First-principles data

Crystal & Case & Functional & Remark & Ionization potential [eV] \\
\hline
Pt$_3$SSe$_5$ & 2D form, keeping the Sn$_3$SSe$_5$ lattice & DFT-PBE & doubtful & 5.83 \\
HAlO$_2$ & 2D form, +1.2% in-plane uniaxial strain perpendicular to the shortest lattice vector & r2SCAN+D4 & - & 6.10 \\
SnI$_2$ & 2D form & DFT-HSE06 & - & 6.51 \\
WMoTe$_4$ & 2D form, +2.4% equibiaxial in-plane strain & HSE03 & - & 5.11 \\
AuHO$_2$ & 2D form, uniaxial ε = -0.75% along the shortest lattice translation & PBE0@PBE & doubtful & 8.02 \\
BiSbSeTe2 & sheet, +4% biaxial strain in its plane & DFT (LDA) & doubtful & 5.70 \\
GeSb$_2$Te$_4$ & 2D form, uniaxial ε = +1% along the shortest lattice translation & rSCAN & doubtful & 4.76 \\
Sn2SbPCl2 & sheet & DFT-PBEsol & doubtful & 5.12 \\
BiCl$_3$ & 2D form & DFT-r2SCAN & - & 8.01 \\
Cd$_2$In$_2$O$_5$ & 2D form & DFT-PBE & - & 7.70 \\
SnSiO3 & sheet & DFT-PBEsol & - & 5.64 \\
WS$_2$ & 2D form & DFT-HSE06 & - & 6.10 \\
GaSe & 2D form, -1.2% equibiaxial in-plane strain & DFT-PBEsol & - & 5.93 \\
Bi2As2SeS3Te2 & sheet & DFT-PBEsol & doubtful & 5.65 \\
BN & 2D form, +1% equibiaxial in-plane strain & DFT-r2SCAN & - & 6.07 \\
Ge4NBr4Cl & sheet & DFT-PBEsol & doubtful & 5.65 \\
GeS & 2D form & DFT-PBE & - & 5.10 \\
BiInSe$_3$ & 2D form, -1.6% equibiaxial in-plane strain & DFT-PBE & doubtful & 6.06 \\
Bi1 Ge1 Sb1 Te4 & 2D form, +0.75% uniaxial strain along a shortest lattice vector & DFT-PBE & - & 5.09 \\
ScSbSe$_2$Te & 2D form & RPBE & doubtful & 6.02 \\
PbO & 2D form & revPBE & - & 3.91 \\
Sb$_4$S$_3$SeTe$_2$ & 2D form & DFT-PBEsol & doubtful & 5.19 \\
MnCl$_3$ & 2D form & DFT (LDA) & - & 6.12 \\
Bi2Sb4Te9 & sheet, +2% biaxial strain in its plane & rSCAN & - & 5.44 \\